First-principles data

r2SCAN+D4 run on trigonal Se (P3121), neutral Se interstitial, 27-atom cell, from the pure elements (remark: doubtful: it includes the strain energy of another functional's geometry) finished: formation energy E_f = 1.29 eV